## monoclinic (P21/c) HfO2, clamped to the polar phase's (101) plane at -1% biaxial strain, in its own lowest orientation
PBEsol results
remark: not checked against measurements; the monoclinic phase is strongly distorted
average high-frequency dielectric constant ε_∞: 4.93

## Si(100)-(2×1) with two H per dimer, one on each dimer atom, reaction GeCl4 → GeCl3* + Cl*, A = 1.18 nm² per cell
r²SCAN+rVV10 results
d_TS(Cl–Si) of the bond formed in the reaction: 2.30 Å
d_TS(Ge–Si) of the bond formed in the reaction: 3.31 Å
transition-state distance of the cleaved Si-Si bond: 2.97 Å
lower limit on the imaginary-mode wavenumber at the TS: 176 cm⁻¹

## Al2O3(0001) (α phase, clean surface), ordered monolayer of the carboxylic acid C13H10O2 (R-COOH → RCOO* + H*, R = biphenyl-4-yl, H* on a surface anion), 3.41 molecules/nm², 2 per cell
r²SCAN+rVV10 on rev-vdW-DF2 geometries results
remark: this kind of calculation missed its lab check; such changes were mostly too negative
work function shift ΔΦ on coating (vacuum-level step, excluding band bending): -1.31 eV

## the reaction H2* + Br* → HBr* + H* on Si-terminated C49-TiSi2(021) (axes a < c < b)
rev-vdW-DF2 results
remark: not checked against measurements
ΔE_rxn (species adsorbed separately): 0.98 eV